otherwise H-covered Si(110), reaction Si2H6(g) → SiH3* + SiH3* (dissociative adsorption) at two bonded surface atoms (bare Si and bare Si), 1.25 nm² cell by transition-state theory on rev-vdW-DF2//r2SCAN+rVV10 (remark: r2SCAN+rVV10 missed its lab check on barriers) -> log10 of the rate constant of crossing the barrier in s⁻¹ (from the adsorbed state, 800 °C) 10.6, log10 of the rate constant of crossing the barrier in s⁻¹ (from the adsorbed state, 1000 °C) 10.9